Calculated properties

crystal	symmetry	case	functional	remark	result
FeBO₃	Pnma, No. 62	-	r2SCAN+U	-	rms atomic displacement of iron per Cartesian direction at 0 K 0.039 angstrom; rms atomic displacement of boron per Cartesian direction at 0 K 0.051 angstrom; rms atomic displacement of oxygen per Cartesian direction at 0 K 0.053 angstrom
ZnSnO₃	R-3c, No. 167	p-type conduction	r2SCAN + spin-orbit coupling	-	thermoelectric power at 600 K and a carrier density of 1e+18 cm⁻³ 794 uV/K; thermoelectric power at 600 K and a carrier density of 1e+19 cm⁻³ 596 uV/K; thermoelectric power at 600 K and a carrier density of 1e+20 cm⁻³ 398 uV/K; thermoelectric power at 600 K and a carrier density of 1e+21 cm⁻³ 207 uV/K
Hf2ON2	I4/mmm	holes	HSE06 + spin-orbit coupling	-	thermoelectric power at 900 K and a carrier density of 1e+18 cm⁻³ 773 uV/K; thermoelectric power at 900 K and a carrier density of 1e+19 cm⁻³ 575 uV/K; thermoelectric power at 900 K and a carrier density of 1e+20 cm⁻³ 376 uV/K; thermoelectric power at 900 K and a carrier density of 1e+21 cm⁻³ 180 uV/K
HfB₁₂	Fm-3m, No. 225	-	PBEsol + spin-orbit coupling	-	free-carrier plasma frequency 6.6 eV; RMS Fermi speed 1.15 ×10⁶ m/s; ω_log 16 meV; ħω̄_2 42 meV; Eliashberg function moment 2∫ω α²F(ω) dω 1200 meV²; energy below which phonons contribute 50% of the EPC constant λ 10 meV
BaCu2GeSeS3	P1	-	DFT (r2SCAN)	signs depend on the cell's orientation	second harmonic generation (SHG) coefficient d31 5.81 pm/V; second harmonic generation (SHG) coefficient d33 2.18 pm/V; second harmonic generation (SHG) coefficient d14 -1.98 pm/V; second harmonic generation (SHG) coefficient d22 0.94 pm/V
RbLuO2	R-3m	-	DFT (r2SCAN)	-	position of the strongest infrared absorption band 237 cm^-1; integrated IR intensity (strongest peak) 1839 km/mol; infrared intensity sum 2435 km/mol; highest polar LO phonon frequency 501 cm^-1
NaTbS₂	R-3m, No. 166	-	DFT (r2SCAN)	-	phonon cutoff frequency 311 cm^-1; highest zone-center longitudinal optical phonon frequency 311 cm^-1; average phonon wavenumber 178 cm^-1; ΘD from the first moment of the phonon DOS 341 K; widest gap in the phonon density of states 0 cm^-1; ZPE 33.0 meV atom⁻¹
K₄CdV₅O₁₅Cl	P4, No. 75	-	DFT (r2SCAN)	-	low-frequency dielectric constant 15.0
NaTlO₂	R-3m, No. 166	-	DFT (r2SCAN)	-	phonon cutoff frequency 468 cm^-1; highest zone-center longitudinal optical phonon frequency 468 cm^-1; average phonon wavenumber 244 cm^-1; ΘD from the first moment of the phonon DOS 469 K; widest gap in the phonon density of states 0 cm^-1; ZPE 45.5 meV atom⁻¹
MgSc2HfS6	R3	-	DFT (r2SCAN)	-	effective e33 along the optimum direction 0.33 C/m2; maximum longitudinal piezoelectric coefficient d33* 2.9 pC/N; largest shear component of the piezoelectric strain tensor 5.0 pC/N; magnitude of the hydrostatic piezoelectric strain constant 2.8 pC/N; largest longitudinal open-circuit electric field per unit uniaxial stress 15.8 mV m/N; maximum k_t² 0.4 %
MgRuSn₄	I4/mcm, No. 140	p-type conduction	HSE06 + spin-orbit coupling	-	thermoelectric power at 600 K and a carrier density of 1e+18 cm⁻³ 3 uV/K; thermoelectric power at 600 K and a carrier density of 1e+19 cm⁻³ 3 uV/K; thermoelectric power at 600 K and a carrier density of 1e+20 cm⁻³ 5 uV/K; thermoelectric power at 600 K and a carrier density of 1e+21 cm⁻³ 8 uV/K
Dy₂CdGe₂	P4/mbm, No. 127	-	r2SCAN + spin-orbit coupling	The undoped crystal's own electrons and holes change the coefficient by 10 μV/K or more up to 10²¹ per cm³ at 300 K, up to 10²¹ at 600 K and up to 10²¹ at 900 K, and the second set's often at heavier doping and lower temperature too. Those values hang on the overlap, and on giving electrons and holes the same relaxation time. r2SCAN can close a real gap. In the DFT code and without spin-orbit coupling, HSE06 gives these bands no gap	intrinsic carrier concentration ni at T = 300 K 1.3e+21 cm^-3; intrinsic carrier concentration ni at T = 600 K 1.3e+21 cm^-3; intrinsic carrier concentration ni at T = 900 K 1.4e+21 cm^-3
La6FeGe2S14	P3	-	DFT (r2SCAN)	-	rms atomic displacement of lanthanum per Cartesian direction at 298 K 0.091 angstrom; rms atomic displacement of iron per Cartesian direction at 298 K 0.112 angstrom; rms atomic displacement of germanium per Cartesian direction at 298 K 0.087 angstrom; rms atomic displacement of sulfur per Cartesian direction at 298 K 0.097 angstrom
HfSnO₃	R-3, No. 148	n-type carriers	r2SCAN + spin-orbit coupling	-	thermoelectric power at 600 K and a carrier density of 1e+18 cm⁻³ -735 uV/K; thermoelectric power at 600 K and a carrier density of 1e+19 cm⁻³ -536 uV/K; thermoelectric power at 600 K and a carrier density of 1e+20 cm⁻³ -338 uV/K; thermoelectric power at 600 K and a carrier density of 1e+21 cm⁻³ -140 uV/K
AgCrGeSe₃	Cmcm, No. 63	-	DFT (r2SCAN)	has imaginary modes; without LO-TO splitting	maximum zone-center phonon frequency (no LO-TO splitting) 282 cm^-1
Sr2MgSbAs	Cmc21	-	r2SCAN + spin-orbit coupling	-	undoped electrical conductivity over relaxation time at 600 K 6e-05 ×10¹⁸ per Ω m s; undoped electrical conductivity over relaxation time at 900 K 0.0048 ×10¹⁸ per Ω m s
FeAu	P4/mmm	-	DFT (r2SCAN)	-	average on-site force constant of Fe 91 N/m; average on-site force constant of Au 133 N/m
SeS₂	P1, No. 1	-	r2SCAN+rVV10 and r2SCAN	signs depend on the cell's orientation	piezoelectric stress constant (e31) 0.00 C/m2; piezoelectric stress constant (e32) 0.00 C/m2; piezoelectric stress constant (e33) 0.00 C/m2; piezoelectric stress constant (e34) 0.02 C/m2; piezoelectric stress constant (e35) -0.02 C/m2; piezoelectric stress constant (e36) -0.02 C/m2
AgInSe2	R3m	-	r2SCAN + spin-orbit coupling	The undoped crystal's own electrons and holes change the coefficient by 10 μV/K or more up to 10²⁰ per cm³ at 300 K, up to 10²¹ at 600 K and up to 10²¹ at 900 K, and the second set's often at heavier doping and lower temperature too. Those values, of which some even have their sign reversed, hang on the overlap, and on giving electrons and holes the same relaxation time. r2SCAN can close a real gap. HSE06 gives these bands no gap	intrinsic electrical conductivity in the a direction divided by the relaxation time at 300 K 28 ×10¹⁸ per Ω m s; intrinsic electrical conductivity in the a direction divided by the relaxation time at 600 K 34 ×10¹⁸ per Ω m s; intrinsic electrical conductivity in the a direction divided by the relaxation time at 900 K 41 ×10¹⁸ per Ω m s; undoped electrical conductivity over relaxation time along the c axis at 300 K 6.7 ×10¹⁸ per Ω m s; undoped electrical conductivity over relaxation time along the c axis at 600 K 8.7 ×10¹⁸ per Ω m s; undoped electrical conductivity over relaxation time along the c axis at 900 K 11 ×10¹⁸ per Ω m s
Mg₂AsN₃	Cmc2₁, No. 36	absolute temperature 600 K	DFT (r2SCAN)	-	median heat-carrier MFP 50 nm; κ-weighted median phonon speed 4.3 km/s; median heat-carrier lifetime 10 ps
ordered W₀.₇₅Mo₀.₂₅	P4/mmm, No. 123	-	PBEsol + spin-orbit coupling	-	ωp (E ∥ a) 7.2 eV; plasma energy along the c axis 7.2 eV
CrWF6	R-3	at 300 K	r2SCAN+U	-	median heat-carrier MFP 35 nm; κ-weighted median phonon speed 3.4 km/s; median heat-carrier lifetime 10 ps
LiFePO4	Cmcm	at 600 K	r2SCAN+U	-	phonon thermal conductivity 3.4 W m⁻¹ K⁻¹; isotopically pure lattice thermal conductivity 3.4 W m⁻¹ K⁻¹; lattice thermal conductivity including grain-boundary scattering (100 nm grains) 3.0 W m⁻¹ K⁻¹; lattice contribution to the thermal diffusivity 0.95 mm²/s; volumetric heat capacity at constant volume 3.60 MJ/(m³ K); heat-capacity-weighted anharmonic linewidth-to-frequency ratio in percent 7.6
K₂AgTaS₄	Fddd, No. 70	-	r2SCAN and r2SCAN+rVV10	has imaginary modes	electronic part of the relative permittivity (εel) 4.03; refractive index n 2.01; optical anisotropy Δn 0.275; below-gap reflectance 0.112; electronic polarizability volume 25.9 Å³ per formula unit; highest polar LO phonon frequency 428 cm^-1